Rb3SnS3 in C2/m, No. 12
functional: r²SCAN+rVV10
average Rb Bader charge: 0.81 e
average Sn Bader charge: 1.13 e
average S Bader charge: -1.19 e

TlAgCd2Cl8 in P2/m
functional: r²SCAN+rVV10
average Tl Bader charge: 1.40 e
average Ag Bader charge: 0.65 e
average Cd Bader charge: 1.23 e
average Cl Bader charge: -0.56 e

Mg7Ga5Sn in Imm2, No. 44
functional: r2SCAN
average Mg Bader charge: 1.25 e
average Ga Bader charge: -1.54 e
average Sn Bader charge: -1.08 e

Y2PdAuGa4 in Amm2
functional: r2SCAN
average Y Bader charge: 1.68 e
average Pd Bader charge: -1.16 e
average Au Bader charge: -1.42 e
average Ga Bader charge: -0.19 e

Ca12Bi4N3S in Im-3m, No. 229
functional: r²SCAN+rVV10
average Ca Bader charge: 1.36 e
average Bi Bader charge: -2.14 e
average N Bader charge: -2.06 e
average S Bader charge: -1.60 e

HfFeSi in P-62m
functional: r2SCAN
average Hf Bader charge: 1.53 e
average Fe Bader charge: -0.27 e
average Si Bader charge: -1.26 e

Pd15Ga4Bi in P4/mmm, No. 123
functional: r2SCAN
average Pd Bader charge: -0.23 e
average Ga Bader charge: 0.69 e
average Bi Bader charge: 0.73 e

MgVSiO5 in P1, No. 1
functional: r²SCAN+U
average Mg Bader charge: 1.78 e
average V Bader charge: 2.24 e
average Si Bader charge: 3.31 e
average O Bader charge: -1.47 e

zabuyelite (lithium carbonate) in C2/c, No. 15
functional: r2SCAN
average Li Bader charge: 0.90 e
average C Bader charge: 2.37 e
average O Bader charge: -1.39 e

Nb8Co2RhSb4 in I-42m, No. 121
functional: r2SCAN
average Nb Bader charge: 0.75 e
average Co Bader charge: -1.00 e
average Rh Bader charge: -0.66 e
average Sb Bader charge: -0.83 e

ordered YPd2In0.5Al0.5 in P-3m1, No. 164
functional: r2SCAN
average Y Bader charge: 1.77 e
average Pd Bader charge: -1.28 e
average In Bader charge: 0.31 e
average Al Bader charge: 1.26 e

MgNi2Zn2 in P4/mbm, No. 127
functional: r2SCAN
average Mg Bader charge: 1.54 e
average Ni Bader charge: -0.67 e
average Zn Bader charge: -0.11 e

RaSr5Te6 in C2/m, No. 12
functional: r²SCAN+rVV10
average Ra Bader charge: 1.42 e
average Sr Bader charge: 1.49 e
average Te Bader charge: -1.48 e

C8H7CoN3O2S2 in P-1
functional: r²SCAN+rVV10
average Co Bader charge: 1.34 e
average C Bader charge: 0.39 e
average O Bader charge: -0.94 e
average N Bader charge: -1.20 e
average H Bader charge: 0.10 e
average S Bader charge: 0.15 e

CaLaZn2Si2 in P-3m1, No. 164
functional: r2SCAN
average Ca Bader charge: 1.42 e
average La Bader charge: 1.47 e
average Zn Bader charge: -0.33 e
average Si Bader charge: -1.11 e

LaGd2Mg3Pd2Au in Amm2, No. 38
functional: r2SCAN
average La Bader charge: 1.27 e
average Gd Bader charge: 1.38 e
average Mg Bader charge: 1.32 e
average Pd Bader charge: -2.41 e
average Au Bader charge: -3.17 e

NiScF6 in R-3, No. 148
functional: r²SCAN+U
average Ni Bader charge: 1.95 e
average Sc Bader charge: 2.28 e
average F Bader charge: -0.71 e

Tl2Gd3Cu5S8 in Cm
functional: r2SCAN
average Tl Bader charge: 0.64 e
average Gd Bader charge: 1.86 e
average Cu Bader charge: 0.45 e
average S Bader charge: -1.14 e

Ag2CuAl in P4mm, No. 99
functional: r2SCAN
average Ag Bader charge: -0.30 e
average Cu Bader charge: -0.79 e
average Al Bader charge: 1.39 e

Ni2Rh3Pt4 in C2/m, No. 12
functional: r2SCAN
average Ni Bader charge: 0.42 e
average Rh Bader charge: 0.12 e
average Pt Bader charge: -0.30 e

Li2GeTeO6 in R3, No. 146
functional: r2SCAN
average Li Bader charge: 0.92 e
average Ge Bader charge: 2.52 e
average Te Bader charge: 3.41 e
average O Bader charge: -1.29 e

PaRu3H in Pm-3m
functional: r2SCAN
average Pa Bader charge: 1.47 e
average Ru Bader charge: -0.43 e
average H Bader charge: -0.19 e

Mg2Hg in Pnma, No. 62
functional: r2SCAN
average Mg Bader charge: 1.46 e
average Hg Bader charge: -2.92 e

Sc2CuZn in P4/mmm, No. 123
functional: r2SCAN
average Sc Bader charge: 1.48 e
average Cu Bader charge: -1.54 e
average Zn Bader charge: -1.42 e